Simulation summary

Formula & Space group & System & Method & Remark & Result \\
\hline
Pb4STe3 & P-1 & - & DFT-LDA & doubtful & directionally averaged hole effective mass (harmonic mean) 0.083 m_e \\
HfCl$_2$Br$_2$ & P2/c, no. 13 & selenium replacing bromine (Se$_{\mathrm{Br}}$), 1 in 12 & DFT (PBEsol) & doubtful: it includes the strain energy of another functional's geometry & substitution energy 2.53 eV \\
VTe$_2$H & R3m, no. 160 & isolated sheet, 1 layer & r2SCAN+D3(BJ) & - & directionally averaged hole effective mass (harmonic mean) 0.360 m_e \\
(11$\bar{2}$0) GaRaAs surface & P3m1, no. 156 & 8.7 Å film & SG4 & doubtful: it includes the strain energy of another functional's geometry & surface energy σ 0.49 J m-2 \\